Calculated properties

At the transition-state theory on rev-vdW-DF2//r2SCAN+rVV10 level, the reaction P(SiH3)3(g) + Cl* → P(SiH3)2* + SiH3Cl(g) (exchange with a surface group; the two bonds swap partners) at a surface Si atom on Cl-terminated Si(001)-(2×1) (slab area 2.36 nm² per cell) (remark: not checked against measurements) shows a log10 of the rate constant of crossing the barrier in s⁻¹ (from the adsorbed state, 800 °C) of 3.8 and a log10 of the rate constant of crossing the barrier in s⁻¹ (from the adsorbed state, 1000 °C) of 4.6.
According to transition-state theory on ωB97M-V//r2SCAN+rVV10 with a CCSD(T) cluster correction, the reaction O-V(NMe2)3* + H2O → O-V(NMe2)2(OH)* + HNMe2 (co-reactant's ligand exchange; following O-H* + V(NMe2)4 → O-V(NMe2)3* + HNMe2; the grafted V is bonded to one O of the surface) on hydroxylated (101) surface of α-cristobalite SiO₂, 4.9 OH nm⁻², all single silanols (periodic surface cell, 1.63 nm²) (remark: r2SCAN+rVV10 missed its lab check on barriers; the products lie above the transition state; the reference surface isn't in its lowest form; the reference surface relaxed to a lower form) has a log10 of the rate constant of crossing the barrier in s⁻¹ (from the adsorbed state, 300 °C) of 9.5 and a log10 of the rate constant of crossing the barrier in s⁻¹ (from the adsorbed state, 400 °C) of 9.9.
At the transition-state theory on HSE06-D3(BJ)//r2SCAN+rVV10 with a CCSD(T) cluster correction level, the etch step (*N)2(*NH)SiF + HF(g) → (*N)2SiF2···*NH2 (HF adding across the Si-N back bond (to *NH); biaxially strained by +4%) on (0001)-oriented β-Si₃N₄ covered by NH₂ and NH species at respective areal densities of 6.0 and 6.0 per nm² (supercell cross-section 1.62 nm²) (remark: r2SCAN+rVV10 missed its lab check on barriers; a higher saddle may lie on the way) shows a log10 of the rate constant of crossing the barrier in s⁻¹ (from the adsorbed state, 25 °C) of -13.7, a log10 of the rate constant of crossing the barrier in s⁻¹ (from the adsorbed state, 250 °C) of -2.5 and a log10 of the rate constant of crossing the barrier in s⁻¹ (from the adsorbed state, 600 °C) of 3.4.
At the transition-state theory on HSE06-D3(BJ)//r2SCAN+rVV10 level, the reaction N-AlH2(NEtMe2)* + NH3 → N-AlH(NH2)(NEtMe2)* + H2 (co-reactant's ligand exchange; following N-H* + AlH3(NEtMe2) → N-AlH2(NEtMe2)* + H2; the grafted Al is bonded to one N and two NH2 of the surface) on AlN(10-10), with one NH2 on each top Al and one H on each top N (0.93 nm² cell) (remark: r2SCAN+rVV10 missed its lab check on barriers; a ligand had already left the adsorbed group, unlike in the equation; the reference surface relaxed to a lower form; the starting fragment isn't quite the equation's) shows a log10 of the rate constant of crossing the barrier in s⁻¹ (from the adsorbed state, 300 °C) of 6.7 and a log10 of the rate constant of crossing the barrier in s⁻¹ (from the adsorbed state, 400 °C) of 7.4.
At the transition-state theory on ωB97M-V//r2SCAN+rVV10 level, the ligand transfer O* + COCl2 → O-COCl* + Cl*, which hands Cl to a top Al atom (originally bonded to 3 O) on bare amorphous Al2O3 (1.11 nm² cell) (remark: not checked against measurements; a higher saddle may lie on the way; one patch of a glass that a learned potential made; the ligand ends on another atom; the saddle covers only a later part of the step) shows a log10 of the rate constant of crossing the barrier in s⁻¹ (from the adsorbed state, 150 °C) of 5.6, a log10 of the rate constant of crossing the barrier in s⁻¹ (from the adsorbed state, 250 °C) of 7.0 and a log10 of the rate constant of crossing the barrier in s⁻¹ (from the adsorbed state, 350 °C) of 7.9.
According to transition-state theory on r2SCAN+rVV10, the etch step I(g) → I (on its neighbour Ge), with the surface's Ge-Ge (the named bond) parted, and Ge-H formed (the first reaction of I• near the Ge-Ge dimer bond of (*Ge)2(*GeH)GeI) on Ge(100)-(2×1):H with one H on each dimer atom (1.28 nm^2 surface supercell) (remark: this method missed its lab check on barriers; a barrierless path may exist; another bond may react more easily; semilocal DFT tends to lower or remove radicals' barriers) has a log10 of the rate constant of crossing the barrier in s⁻¹ (from the adsorbed state, 25 °C) of 10.7, a log10 of the rate constant of crossing the barrier in s⁻¹ (from the adsorbed state, 250 °C) of 11.5 and a log10 of the rate constant of crossing the barrier in s⁻¹ (from the adsorbed state, 600 °C) of 11.9.
At the transition-state theory on rev-vdW-DF2//r2SCAN+rVV10 level, the etch step CCl4(g) → CCl3 (on 1 Ru) + Cl (on 1 Ru), where the CCl3 is held only through its Cl, with no bond from its C to the surface (CCl4 breaking its C-Cl bond) on pristine RuO₂(110) surface (1.18 nm^2 surface supercell) (remark: not checked against measurements; its electronic state is in doubt; r2SCAN+rVV10's magnetism here may be an artefact) shows a log10 of the rate constant of crossing the barrier in s⁻¹ (from the adsorbed state, 25 °C) of 8.4, a log10 of the rate constant of crossing the barrier in s⁻¹ (from the adsorbed state, 250 °C) of 10.4 and a log10 of the rate constant of crossing the barrier in s⁻¹ (from the adsorbed state, 600 °C) of 11.5.
At the transition-state theory on ωB97M-V//r2SCAN+rVV10 level, the reaction In(CH3)2* → InCH3* + CH3* (decomposition of an adsorbed fragment; the group's CH3 moves to a surface In atom that is three or more bonds from its site, and its In atom bonds to a surface In atom that is bonded to its site) at two bonded surface atoms (In-CH3 and As-In(CH3)2) on otherwise adsorbate-free InAs(110) surface (periodic surface cell, 1.57 nm²) (remark: r2SCAN+rVV10 missed its lab check on barriers) shows a log10 of the rate constant of crossing the barrier in s⁻¹ (400 °C) of 6.5, a log10 of the rate constant of crossing the barrier in s⁻¹ (550 °C) of 7.5 and a log10 of the rate constant of crossing the barrier in s⁻¹ (700 °C) of 8.2.
At the transition-state theory on HSE06-D3(BJ)//r2SCAN+rVV10 level, the reaction O-H* + Y(MeCp)3 → O-Y(MeCp)2* + MeCpH (first ligand exchange) on hydroxylated (111) surface of bixbyite-type Y₂O₃, bearing 3.1 bridging OH groups per square nanometre (periodic surface cell, 1.94 nm²) (remark: r2SCAN+rVV10 missed its lab check on barriers; a higher saddle may lie on the way; the products lie above the transition state) shows a log10 of the rate constant of crossing the barrier in s⁻¹ (from the adsorbed state, 100 °C) of -0.4, a log10 of the rate constant of crossing the barrier in s⁻¹ (from the adsorbed state, 200 °C) of 2.5, a log10 of the rate constant of crossing the barrier in s⁻¹ (from the adsorbed state, 300 °C) of 4.3 and a log10 of the rate constant of crossing the barrier in s⁻¹ (from the adsorbed state, 400 °C) of 5.6.
According to transition-state theory on rev-vdW-DF2//r2SCAN+rVV10, the reaction Si-H* + AlMe3 → Si-AlMe2* + CH4 (ligand exchange on a hydrogen-ended surface) on 4H-SiC(0001), with one H on each top Si atom (0.98 nm² cell) (remark: not checked against measurements; on the hexagonally stacked one of this polytype's two terraces) has a log10 of the rate constant of crossing the barrier in s⁻¹ (from the adsorbed state, 300 °C) of -1.6 and a log10 of the rate constant of crossing the barrier in s⁻¹ (from the adsorbed state, 400 °C) of 0.3.
At the transition-state theory on rev-vdW-DF2//r2SCAN+rVV10 level, the ligand transfer Cl* + Al(CH3)3 → CH3* + AlCl(CH3)2, which hands CH3 to a top Co atom (originally bonded to 5 Cl) on (101̄4)-oriented CoCl₂ surface (1.49 nm^2 surface supercell) (remark: r2SCAN+rVV10 missed its lab check on barriers; a higher saddle may lie on the way; a lower path may exist; the products lie above the transition state) shows a log10 of the rate constant of crossing the barrier in s⁻¹ (from the adsorbed state, 150 °C) of 7.6, a log10 of the rate constant of crossing the barrier in s⁻¹ (from the adsorbed state, 250 °C) of 8.7 and a log10 of the rate constant of crossing the barrier in s⁻¹ (from the adsorbed state, 350 °C) of 9.5.
At the transition-state theory on r2SCAN+rVV10 level, the reaction CH3* + H* → CH4(g) (recombinative desorption) at neighbouring atoms of two dimers in one row (Ge-CH3 and Sn-H) on Ge(001)-(2×1) with all other surface sites capped by H (periodic surface cell, 2.56 nm²) (remark: this method missed its lab check on barriers) shows a log10 of the rate constant of crossing the barrier in s⁻¹ (300 °C) of -6.1, a log10 of the rate constant of crossing the barrier in s⁻¹ (400 °C) of -3.2 and a log10 of the rate constant of crossing the barrier in s⁻¹ (500 °C) of -1.1.
According to transition-state theory on HSE06-D3(BJ)//r2SCAN+rVV10, the reaction O-AlMe(OiPr)* + H2O → O-Al(OH)(OiPr)* + CH4 (co-reactant's ligand exchange; following O-H* + AlMe2(OiPr) → O-AlMe(OiPr)* + CH4; the grafted Al is bonded to two O and one OH of the surface) on monoclinic HfO₂(001) bearing 7.6 bridging OH per nm² (hydroxylated) (slab area 1.06 nm² per cell) (remark: r2SCAN+rVV10 missed its lab check on barriers; the barrier may be largely the molecule's release from another site) has a log10 of the rate constant of crossing the barrier in s⁻¹ (from the adsorbed state, 400 °C) of 5.4.
According to transition-state theory on HSE06-D3(BJ)//r2SCAN+rVV10, the ligand transfer Cl* + Zn(C2H5)2 → C2H5* + ZnCl(C2H5), which hands C2H5 to a top Cu atom (originally bonded to 3 Cl) on CuCl(110) (1.60 nm² cell) (remark: r2SCAN+rVV10 missed its lab check on barriers; the products lie above the transition state; the saddle may be that of another motion; the whole slab distorted, so it may not be the real surface) has a log10 of the rate constant of crossing the barrier in s⁻¹ (from the adsorbed state, 150 °C) of 3.5, a log10 of the rate constant of crossing the barrier in s⁻¹ (from the adsorbed state, 250 °C) of 5.3 and a log10 of the rate constant of crossing the barrier in s⁻¹ (from the adsorbed state, 350 °C) of 6.5.
At the transition-state theory on rev-vdW-DF2//r2SCAN+rVV10 level, the reaction SiH3(NiPr2) → SiH3* + NiPr2* (dissociative adsorption) on clean TiO₂(110) surface of rutile (periodic surface cell, 1.15 nm²) (remark: r2SCAN+rVV10 missed its lab check on barriers; sensitive to the slab's thickness) shows a log10 of the rate constant of crossing the barrier in s⁻¹ (from the adsorbed state, 100 °C) of -0.8, a log10 of the rate constant of crossing the barrier in s⁻¹ (from the adsorbed state, 200 °C) of 2.0, a log10 of the rate constant of crossing the barrier in s⁻¹ (from the adsorbed state, 300 °C) of 3.9 and a log10 of the rate constant of crossing the barrier in s⁻¹ (from the adsorbed state, 400 °C) of 5.2.
According to transition-state theory on r2SCAN+rVV10, the ligand transfer F* + CH3COCl → Cl* + CH3COF, which hands Cl to a top Zn atom (originally bonded to 4 F and 1 O) on fluorinated wurtzite ZnO(10-10), with 11.9 F per nm² (1.34 nm² cell) (remark: this method missed its lab check on barriers; a higher saddle may lie on the way; other bonds change too; the barrier may be largely the molecule's release from another site; the surface is metastable, as it has a lower form) has a log10 of the rate constant of crossing the barrier in s⁻¹ (from the adsorbed state, 150 °C) of 9.8, a log10 of the rate constant of crossing the barrier in s⁻¹ (from the adsorbed state, 250 °C) of 10.3 and a log10 of the rate constant of crossing the barrier in s⁻¹ (from the adsorbed state, 350 °C) of 10.6.
According to transition-state theory on r2SCAN+rVV10, the reaction C2H4(g) → C2H4* (addition to dangling bonds; one C atom bonds to each site) at two top atoms that face each other across a trough (bare Ge and bare Ge) on Si(110) with H termination away from the reaction site (periodic surface cell, 1.25 nm²) (remark: this method missed its lab check on barriers) has a log10 of the rate constant of crossing the barrier in s⁻¹ (from the adsorbed state, 800 °C) of 12.0 and a log10 of the rate constant of crossing the barrier in s⁻¹ (from the adsorbed state, 1000 °C) of 12.2.
According to transition-state theory on rev-vdW-DF2//r2SCAN+rVV10, the etch step (*N)(*O)2Si(NH2) + HF(g) + H2O(g) → (*N)(*O)SiF(NH2) + *OH + H2O(g) (HF breaking the Si-O back bond, with H2O as the proton's relay) on non-crystalline Si₂N₂O with functional groups at areal densities of 1.7 nm⁻² (NH₂), 3.4 nm⁻² (OH) and 3.4 nm⁻² (NH) (fourfold-coordinated Si, initially 1.63/1.64 Å from its O neighbors and 1.71/1.72 Å from its N neighbors, 1.63 Å bond dissociates, 1.18 nm² simulation cell) (remark: r2SCAN+rVV10 missed its lab check on barriers; a higher saddle may lie on the way; a lower path may exist; its edge-sharing tetrahedra may be unusually reactive; one patch of a glass that a learned potential made; one site of one small amorphous model; the products lie above the transition state; the surface is metastable, as it has a lower form) has a log10 of the rate constant of crossing the barrier in s⁻¹ (from the adsorbed state, 25 °C) of -4.5, a log10 of the rate constant of crossing the barrier in s⁻¹ (from the adsorbed state, 250 °C) of 2.6 and a log10 of the rate constant of crossing the barrier in s⁻¹ (from the adsorbed state, 600 °C) of 6.3.
At the transition-state theory on r2SCAN+rVV10 level, the ligand transfer F* + Hacac → acac* + HF, which hands acac to a top Zn atom (originally bonded to 5 F) on ZnF2(110) (1.65 nm² cell) (remark: this method missed its lab check on barriers; a lower path may exist; the products lie above the transition state) shows a log10 of the rate constant of crossing the barrier in s⁻¹ (from the adsorbed state, 150 °C) of 1.1, a log10 of the rate constant of crossing the barrier in s⁻¹ (from the adsorbed state, 250 °C) of 3.4 and a log10 of the rate constant of crossing the barrier in s⁻¹ (from the adsorbed state, 350 °C) of 5.0.
At the transition-state theory on RPBE//r2SCAN+rVV10 level, the reaction In(CH3)2* + H* → InCH3* + CH4(g) (elimination from an adsorbed fragment; the group's CH3 leaves with the other site's H) at two bonded surface atoms (In-H and N-In(CH3)2) on otherwise adsorbate-free InN(101̄0) surface (periodic surface cell, 1.61 nm²) (remark: not checked against measurements; a lower path may exist; the surface rearranged as it relaxed) shows a log10 of the rate constant of crossing the barrier in s⁻¹ (from the start of the path, 400 °C) of 3.8, a log10 of the rate constant of crossing the barrier in s⁻¹ (from the start of the path, 550 °C) of 5.6 and a log10 of the rate constant of crossing the barrier in s⁻¹ (from the start of the path, 700 °C) of 6.8.
According to transition-state theory on HSE06-D3(BJ)//r2SCAN+rVV10, the ligand transfer F* + B(CH3)3 → CH3* + BF(CH3)2, which hands CH3 to a top Mg atom (originally bonded to 5 F) on MgF2(110) (1.58 nm² cell) (remark: r2SCAN+rVV10 missed its lab check on barriers; a lower path may exist; the products lie above the transition state) has a log10 of the rate constant of crossing the barrier in s⁻¹ (from the adsorbed state, 150 °C) of -13.4, a log10 of the rate constant of crossing the barrier in s⁻¹ (from the adsorbed state, 250 °C) of -8.3 and a log10 of the rate constant of crossing the barrier in s⁻¹ (from the adsorbed state, 350 °C) of -4.8.
According to transition-state theory on ωB97M-V//r2SCAN+rVV10, the reaction OH* + H2O2 → OOH* + H2O (surface group's replacement) on hydroxylated hexagonal La₂O₃(0001) surface with 10.0 OH/nm² (periodic surface cell, 1.20 nm²) (remark: not checked against measurements; a higher saddle may lie on the way; the barrier may be largely the molecule's release from another site; the product isn't quite the equation's; the products lie above the transition state) has a log10 of the rate constant of crossing the barrier in s⁻¹ (from the adsorbed state, 100 °C) of 6.5, a log10 of the rate constant of crossing the barrier in s⁻¹ (from the adsorbed state, 200 °C) of 7.9, a log10 of the rate constant of crossing the barrier in s⁻¹ (from the adsorbed state, 300 °C) of 8.8 and a log10 of the rate constant of crossing the barrier in s⁻¹ (from the adsorbed state, 400 °C) of 9.4.